First-principles data

## TlSe-type TlInS2 (I4/mcm)
r²SCAN results
energy of formation: -0.68 eV per atom

## hexagonal FeInO3
r²SCAN results
energy of formation: -1.76 eV per atom